{"formula": "BaCr2RuO6", "sg": "Cmcm", "xc": "r2SCAN+U", "remark": "the magnetic order is undecided", "net spin moment [Bohr magnetons per atom]": 0.4}
{"formula": "CuSiP2", "sg": "I-42d", "xc": "r2SCAN", "volume per atom [Å^3/atom]": 18}
{"formula": "LiRh2O4 spinel", "xc": "PBEsol", "formation energy per atom [eV atom⁻¹]": -1.1}
{"formula": "V4Fe8Ga3Si", "sg": "Pm-3m", "xc": "r2SCAN", "net spin moment [Bohr magnetons per atom]": 0.0}
{"formula": "V9Fe4B2", "sg": "Cmmm", "case": "double counting: fixed, bands: r2scan, kelvin: 600", "xc": "r2SCAN+DMFT at 600 K with a fixed double counting, paramagnetic", "maximum single-axis long-lived local moment of the paramagnetic phase from DMFT [μ_B]": 0.93, "largest DMFT instantaneous on-site magnetic moment (z component) [μ_B]": 1.96}
{"formula": "K5Sr3Nb4Mo4O24", "sg": "C2", "case": "double counting: following, bands: pbesol, kelvin: 600", "xc": "PBEsol+DMFT at 600 K, paramagnetic", "DMFT gap in the paramagnetic phase [eV]": 0.0, "m*/m_band (DMFT)": 1.60, "DMFT electronic specific heat coefficient per formula unit [mJ/(mol K²)]": 75.1, "maximum single-axis long-lived local moment of the paramagnetic phase from DMFT [μ_B]": 0.69, "largest DMFT instantaneous on-site magnetic moment (z component) [μ_B]": 1.78}
{"formula": "Mg2MnWN4", "sg": "P-1", "xc": "r2SCAN", "formation energy per atom [eV atom⁻¹]": -0.8}
{"formula": "Sr2NbMoO6", "sg": "P4/mbm", "xc": "r2SCAN", "net spin moment [Bohr magnetons per atom]": 0.0}
{"formula": "SrIrO4", "sg": "P21/c", "xc": "r2SCAN", "shear modulus [GPa]": 30, "Young's modulus E [GPa]": 76}
{"formula": "VSb2Se7", "sg": "P-1", "xc": "r2SCAN+rVV10", "highest magnetic moment on any atom [μ_B]": 1.18, "magnetic polarization J [T]": 0.00, "energy gain of the FM state over the most stable alternative spin configuration [meV per magnetic atom]": -115}
{"formula": "Ru2N2F3", "sg": "C2/c", "xc": "r2SCAN+rVV10", "net spin moment [Bohr magnetons per atom]": 0.0}
{"formula": "ZnPtO2", "sg": "P42/mmc", "xc": "r2SCAN", "density [g/cm³]": 9.75, "E_coh [eV atom⁻¹]": 4.08, "density of states at the Fermi level [per eV per atom]": 0.229}